Simulation summary

- AlAsGa5P5 (space group Cm, No. 8), +1% (001) biaxial strain, out-of-plane dimension fixed: PBE+D3(BJ) calculated direct gap Eg,dir 1.014 eV
- CaMgPI (space group R3m), on the lattice of CaMgPBr: PBE+D3(BJ) mean nearest-neighbour distance 2.745 Å, average distance from the I site to its 6 nearest neighbors 3.154 Å
- B2 MnPd (space group Pm-3m), +0.5% biaxial strain in the (001) plane: SCAN total magnetic moment per atom 0.00 μ_B/atom
- CdTi2 (space group I4/mmm, No. 139): PBE electronic DOS in a window of about ±0.2 eV centered on the Fermi energy 0.668 states/eV per atom, mean magnitude of the group velocity on the Fermi surface 2.676 10⁵ m/s, Drude plasma energy ħω_p averaged over directions 3.104 eV, bare in-plane plasma frequency ωp,ab 3.209 eV, c-axis Drude plasma frequency 2.883 eV, (ρλ)_avg over directions 18.71 10⁻¹⁶ Ω m²